Simulation summary

Task: estimate the DFT-HSE06 result for the Sn_{Hf}–Y_{Hf} center in monoclinic HfO2 (q = +1, S = 1, approximate C1 symmetry).
Answer: net spin on all the Hf atoms -0.06 electrons, net spin on all the O atoms 2.06 electrons, net spin on all the Sn atoms -0.01 electrons and net spin on all the Y atoms 0.01 electrons

Task: estimate the DFT-HSE06 result for the W_{Hf}–Vac_{O} center in HfZrO4 in #7 (polar orthorhombic phase, alternating Hf/Zr (001) layers, charge state -1, S = 1/2, O site coordinated by 1 Hf and 2 Zr (average distance 2.11 Å), approximately C1 symmetry) (remark: this charge is never the stable one; the ground state is unsure).
Answer: net spin on all the Hf atoms 0.01 electrons, net spin on all the O atoms 0.18 electrons, net spin on all the W atoms 0.84 electrons and net spin on all the Zr atoms -0.03 electrons

Q: What does PBEsol on HSE06 geometries give for Hf on Si's site next to Hf on Si's site in alpha-quartz SiO2 in P3221 (charge +1, spin 1/2, about C1 symmetry)?
A: The net spin on all the Hf atoms is -0.02 electrons, the net spin on all the O atoms is 1.02 electrons and the net spin on all the Si atoms is 0.00 electrons.